First-principles data

CsBaAs [P4/nmm] by LMBJ (remark: doubtful) -> hole mass (harmonic mean over directions) 1.395 m_e
triclinic Lu3AuO6 [P-1] by WC (remark: doubtful) -> hole mass (harmonic mean over directions) 1.669 m_e
trigonal hafnium molybdate [P-3m1] by rVV10 (remark: doubtful: it relaxed to a cell whose proportions differ from the given one's by over 8%) -> hole mass (harmonic mean over directions) 2.909 m_e, elastic constant C11 64.70 GPa, elastic constant C12 124.3 GPa, elastic constant C13 23.92 GPa, elastic constant C33 13.16 GPa, elastic constant C44 -29.32 GPa
tetragonal RbAgS [P4/nmm] by TASK (remark: doubtful) -> hole mass (harmonic mean over directions) 1.104 m_e
Cs3KMoWO8 [P3m1] by r²SCAN (remark: doubtful) -> hole mass (harmonic mean over directions) 5.035 m_e
CdInAlO4 [Imma] by r2SCAN+D3(BJ)-ATM (remark: doubtful) -> hole mass (harmonic mean over directions) 1.447 m_e
PdPbF6 [R-3] by optB88-vdW -> hole mass (harmonic mean over directions) 2.231 m_e
triclinic Rb2ScInIBr5 [P1] by GGA-PBEsol -> hole mass (harmonic mean over directions) 0.757 m_e, shear modulus (Hill average) 4.89 GPa, Young's modulus (Hill average) 13.33 GPa, highest zone-centre vibration of the computed cell 233.7 cm⁻¹, energy of mixing from Rb2ScInI6 and Rb2ScInBr6 in the R-3 structure -2.947 meV/atom, Poisson's ratio (Hill average) 0.361
orthorhombic InAl3AsSb3 [Amm2] by LDA (remark: doubtful: the gap is so narrow that the bands may be inverted) -> hole mass (harmonic mean over directions) 0.105 m_e
tetragonal AgInGa4S4Se4 [P-42m] by GGA-PBEsol -> hole mass (harmonic mean over directions) 0.746 m_e, shear modulus (Hill average) 18.58 GPa, Young's modulus (Hill average) 48.19 GPa, elastic constant C11 63.46 GPa, elastic constant C12 45.88 GPa, elastic constant C13 26.10 GPa
orthorhombic MgZn3Te2SSe [Amm2] by r²SCAN -> hole mass (harmonic mean over directions) 0.309 m_e, highest zone-centre vibration of the computed cell 346.2 cm⁻¹, energy of mixing from MgZn3S3Se and MgZn3Te3Se in the Amm2 structure -2.293 meV/atom
LiGaTe2 [P-4m2] by rSCAN (remark: doubtful) -> hole mass (harmonic mean over directions) 0.374 m_e